DFT results

We ran HSE06 on near-interface O interstitial in HfSiO<sub>4</sub>/Si(001) (7.1 Å into the amorphous HfSiO4 from interface 2, the lower (001) face of Si against HfSiO4, bonded to 1 Hf + 1 O at charge 0, bonded to 1 Hf + 1 Si at charge -2) (remark: one site in one model; one charge is only metastable; this method missed its lab check) and found that its 0/-2 trap level above the silicon valence band edge is -1.46 eV, its separation of the Si conduction-band bottom from the 0/-2 charge-state transition level, E<sub>CBM</sub> − ε is 2.58 eV, its ε(0/-2) − E<sub>VBM</sub>, a-HfSiO<sub>4</sub> is 1.70 eV and its E<sub>C</sub> − E<sub>t</sub> (0/-2, a-HfSiO<sub>4</sub>) is 4.20 eV.
When N replacing Si near the interface of SiO<sub>2</sub> on Si(001) (Δz = 8.9 Å into Si from interface 1, site with coordination 4 (all Si)) is calculated with HISS (remark: one site in one model; the same calculation in HSE06 missed its lab check), the +1/0 trap level above the silicon valence band edge is 0.52 eV and the 0/-1 trap level above the silicon valence band edge is 1.24 eV.
When an O-vacancy center plus extra H in the near-interface region of the Si<sub>4</sub>O<sub>5</sub>N<sub>2</sub>/Si(001) structure (d<sub>int</sub> = 4.7 Å (in a-Si<sub>4</sub>O<sub>5</sub>N<sub>2</sub>, from interface #1)) is calculated with TASK (remark: one site in one model; the same calculation in HSE06 missed its lab check), the +1/0 trap level above the silicon valence band edge is 0.21 eV.
We ran HSE06 on V_Si with 2 H atoms added, near the interface of HfO<sub>2</sub> on Si(001) (3.1 Å beneath the top (001) surface of Si in contact with HfO<sub>2</sub>, interface 1) (remark: one site in one model; the passivant doesn't stay bonded at the defect; includes a wider rearrangement of the stack; its rebonding leaves an atom further out short of a bond; its depth differs with its charge; this method missed its lab check) and found that its +4/0 trap level above the silicon valence band edge is 0.28 eV.